Computed values

[DFT (r2SCAN)] cubic BAs (F-43m), Ga on B's site: Bader charge of the Ga atom (defect charge 0) = 0.67 e
[r²SCAN+rVV10] a-GaF3, top Ga atom (originally bonded to 5 F) carrying 3 hfac (the surface has 3 F fewer), 1.39 nm² surface cell (remark: a state may be metastable; crowded by its periodic images; one site of one small amorphous model): Bader charge of the Ga atom = 2.12 e, total Bader charge of the ligands = -2.03 e, outward displacement of the Ga atom = 0.58 Å, length of the Ga atom's shortest bond to the surface = 1.87 Å, number of the Ga atom's remaining bonds to the surface = 1
[r²SCAN+rVV10] β-Ga2O3 (010), clean surface, top Ga atom (originally bonded to 3 O) carrying 3 Cl and 2 CO (the surface has 3 H on its O atoms), 1.37 nm² surface cell (remark: a state may be metastable; the surface is metastable, as it has a lower form): Bader charge of the Ga atom = 1.79 e, total Bader charge of the ligands = -1.75 e, outward displacement of the Ga atom = 2.25 Å, length of the Ga atom's shortest bond to the surface = 1.85 Å, number of the Ga atom's remaining bonds to the surface = 1
[DFT (r2SCAN)] rhombohedral Pb2ZrTiO6 (lead zirconium titanium oxide) (R3m, no. 160), Ga_Ti (remark: this charge state isn't settled): Bader charge of the Ga atom (defect charge +3) = 2.01 e, Bader charge of the Ga atom (defect charge -1) = 2.02 e